Calculated properties

| crystal | space group | case | functional | remark | E_f [eV/atom] | expt. |
|---|---|---|---|---|---|---|
| orthorhombic GeMoW2 | No. 40 | - | GGA-PBEsol | - | 0.00 | - |
| tetragonal Cu4Sn2Sr | No. 140 | - | GGA-PBEsol | - | -0.25 | - |
| Y5ScZn6 | Immm | - | PET-MAD-S 1.6 (machine-learned potential) | - | -0.41 | - |
| tetragonal P2ScZr | No. 123 | - | PET-OMAD-S (machine-learned potential) | - | -1.53 | - |
| monoclinic GeSi6Sn | No. 5 | C2 atomic arrangement | PET-OMat-S (machine-learned potential) | - | 0.06 | - |
| tetragonal MnPd6Ti | No. 123 | - | MACE-MPA-0 (machine-learned potential) | - | -0.47 | - |
| trigonal CeMgP2Pt2 | No. 164 | - | r²SCAN | - | -1.11 | - |
| rhombohedral CdMgSTe | No. 160 | - | GGA-PBEsol | - | -0.75 | - |
| TaPd2Cu | P4/mmm | - | r²SCAN | - | -0.25 | - |
| orthorhombic Hg2P4SiSn | No. 39 | - | r²SCAN | - | -0.03 | - |
| hexagonal Ga3Nb4 | No. 191 | - | DFT-LDA | doubtful: it includes the strain energy of another functional's geometry | -0.28 | - |
| orthorhombic Co3NiSi4Zr2 | No. 21 | - | PET-OMat-S (machine-learned potential) | - | -0.80 | - |
| trigonal C2GeSn | No. 156 | - | TPSS | doubtful: it includes the strain energy of another functional's geometry | 0.73 | - |
| cubic GeNi3 | No. 225 | - | HSE | doubtful: it includes the strain energy of another functional's geometry | -0.19 | GeNi3 (Pm-3m): formation enthalpy -117 kJ/mol |
| trigonal Co7Ir2Ru3 | No. 156 | - | PET-OMat-S (machine-learned potential) | - | 0.08 | - |
| orthorhombic BInPSb | No. 17 | - | GGA-PBEsol | - | 0.24 | - |